First-principles data

Si(111)-H (one H per top Si atom) with F substituted for H at 5.2 nm⁻², one impact of a neutral 25 eV Ar atom, normal-incidence trajectory, lateral offset 1.28 Å from F (1.6 Å above top) and 1.25 Å from Si (0.1 Å below top), T = 0 K, evaluated when the force on the projectile is greatest by r2SCAN molecular dynamics (remark: one trajectory, not a mean) -> force acting on the projectile 15.2 eV/Å, distance from the impinging particle to its closest fluorine neighbor 1.76 angstrom, projectile depth d below the host's uppermost atom (d < 0 above it) -2.37 angstrom, kinetic energy of the projectile 18.41 eV